Calculated properties

CoTi8 (space group I4/mmm, No. 139), pressurized to 12 GPa
functional: r2SCAN
lattice constant a: 9.511 Å
lattice constant c: 2.942 Å
density: 5.515 g/cm³
mean distance to the nearest neighbour: 2.618 Å
mean distance from the Co site to its 14 nearest neighbours: 2.797 Å

In5Br4I (space group C2/m, No. 12)
functional: r2SCAN
remark: doubtful
mean electron mass: 0.28 m_e

CuO (cupric oxide) (space group P4_2/mmc, No. 131), [001]–[100] shear strain: +3%
functional: PBEsol
calculated band gap: 0.0 eV

chalcopyrite zinc germanium arsenide, biaxial ε_∥ = +3%, (100) plane
functional: PBEsol0
calculated band gap: 1.1 eV
observed: unstrained ZnGeAs2 (I-42d): band gap = 1.16 eV (thermal gap, extrapolated to 0 K, conductivity)

Al5P2As3 (space group I-4m2, No. 119)
functional: GFN1-xTB (tight binding)
volume: 22 Å³/atom

GaAlAg2O4 (space group R-3m, No. 166)
functional: PBEsol
mean electron mass: 0.40 m_e

Al2PtCo (space group P2_1, No. 4)
functional: PBEsol
lattice constant a: 4.715 Å
lattice constant b: 4.748 Å
lattice constant c: 4.725 Å
density: 9.671 g/cm³
mean distance to the nearest neighbour: 2.430 Å
β of the conventional cell: 90.52 °

ZnCd3Mg2O6 (space group P2/m, No. 10)
functional: vdW-DF-cx
remark: doubtful: the gap is so narrow that the bands may be inverted
hole mass (harmonic mean over directions): 0.782 m_e

BiScBa2O6 (space group Fm-3m, No. 225)
functional: r2SCAN
energy of formation: -2.7 eV/atom

kesterite ZnAg2SiS4
functional: HSE06
lattice constant a: 5.714 Å
lattice constant c: 10.30 Å
density: 4.319 g/cm³
mean distance to the nearest neighbour: 2.270 Å
shortest distance from Zn to its first shell of neighbours: 2.352 Å
longest distance from Zn to its first shell of neighbours: 2.352 Å
observed: ZnAg2SiS4 (monoclinic, Pc): density = 4.366 g/cm³ (calculated from X-ray cell)

La4Ni3O8 (space group I4/mmm), at 8 GPa
functional: BEEF-vdW
density of states within about 0.4 eV of the Fermi level: 0.246 states/eV per atom

ZnAuNi2 (space group P4/mmm, No. 123), pressurized to 7.5 GPa
functional: HISS
remark: doubtful: the cell isn't fully relaxed
volume: 13 Å³/atom